Calculated properties

With PET-MAD-S 1.6 (machine-learned potential), we obtain for YZrSb (P4/nmm, #129) a softest optical mode frequency at q = 0 (negative if unstable) of 80.65 1/cm.

With rVV10, we obtain for La4AsPI4 (C2/m) (on the lattice of La4AsPBr4) a softest optical mode frequency at q = 0 (negative if unstable) of 54.50 1/cm.

With HSE06, we obtain for Hf3Sn (Pm-3m, #221) a softest optical mode frequency at q = 0 (negative if unstable) of 113.1 1/cm.

With r2SCAN, we obtain for MgZnSeTe (I212121, #24) (at 8 GPa) a softest optical mode frequency at q = 0 (negative if unstable) of 44.95 1/cm.

With HSE06, we obtain for Mg2CdZnTe4 (I-42m, #121) a softest optical mode frequency at q = 0 (negative if unstable) of 50.71 1/cm.

Calculations on HfCoNiSi2 (I-4m2, #119) with HSE12 yield a softest optical mode frequency at q = 0 (negative if unstable) of 137.7 1/cm.

Calculations on Mg2CaBN3 (P63/mmc, #194) (-1% biaxial strain in the (0001) plane) with HSE06 yield a softest optical mode frequency at q = 0 (negative if unstable) of 49.10 1/cm.

Calculations on Nb8Ag (I4/mmm, #139) (-0.5% biaxial strain in the (001) plane) with PET-OMat-S (machine-learned potential) yield a softest optical mode frequency at q = 0 (negative if unstable) of 100.8 1/cm.

Calculations on Ga2AlPAs2 (I-4m2, #119) with PBEsol yield a softest optical mode frequency at q = 0 (negative if unstable) of 79.28 1/cm.

With PBEsol, we obtain for SiGe4 (R3m, #160) a softest optical mode frequency at q = 0 (negative if unstable) of 47.32 1/cm, a lattice thermal conductivity at 300 K, averaged over x, y and z of 36.30 W/m·K, a κ_L perpendicular to c at 300 K of 41.22 W/m·K and a mean phonon thermal conductivity κ_ph at 300 K, excluding phonon-isotope scattering of 41.25 W/m·K.

With MACE-MPA-0 (machine-learned potential), we obtain for CrB-type YSi (+1.5% biaxial strain in the (100) plane) a softest optical mode frequency at q = 0 (negative if unstable) of 130.1 1/cm.

Calculations on LaPbSbO6 (P312, #149) with r2SCAN yield a softest optical mode frequency at q = 0 (negative if unstable) of 91.70 1/cm, a lattice thermal conductivity at 300 K, averaged over x, y and z of 5.902 W/m·K, a κ_L perpendicular to c at 300 K of 6.351 W/m·K, a κ_L along the c axis at 300 K of 5.004 W/m·K and a mean phonon thermal conductivity κ_ph at 300 K, excluding phonon-isotope scattering of 5.911 W/m·K.

With rVV10, we obtain for PoCl (C2/m, #12) (+0.75% biaxial strain in the (001) plane) a softest optical mode frequency at q = 0 (negative if unstable) of 30.13 1/cm.

Calculations on Ag2CdSiTe4 (I-42m) with r2SCAN yield a softest optical mode frequency at q = 0 (negative if unstable) of 28.55 1/cm.

With PBEsol, we obtain for half-Heusler HfPtGe (F-43m, #216) (at 10 GPa) a softest optical mode frequency at q = 0 (negative if unstable) of 191.2 1/cm, a lattice thermal conductivity at 300 K, averaged over x, y and z of 24.46 W/m·K and a mean phonon thermal conductivity κ_ph at 300 K, excluding phonon-isotope scattering of 25.13 W/m·K.

Calculations on Mg3GaO (Pm-3m, #221) with r2SCAN yield a softest optical mode frequency at q = 0 (negative if unstable) of 165.1 1/cm, a λ_e-ph of 0.368 and an electron mean free path at 300 K of 12.14 nm.